DFT results

We ran rev-vdW-DF2 on Al(CH<sub>3</sub>)<sub>3</sub> on Al/Ir-terminated IrAl(110) with 7.8 preadsorbed CH<sub>3</sub> per nm² (1.02 nm² of surface per periodic cell) (remark: an adsorbed state may be short-lived) and found that its Al-C bond length within the adsorbate is 1.97 Å.

We ran rev-vdW-DF2 on Al(CH<sub>3</sub>)<sub>3</sub> on Al/Rh-terminated RhAl(110) with 7.9 preadsorbed CH<sub>3</sub> per nm² (1.01 nm² of surface per periodic cell) (remark: an adsorbed state may be short-lived) and found that its Al-C bond length within the adsorbate is 1.97 Å.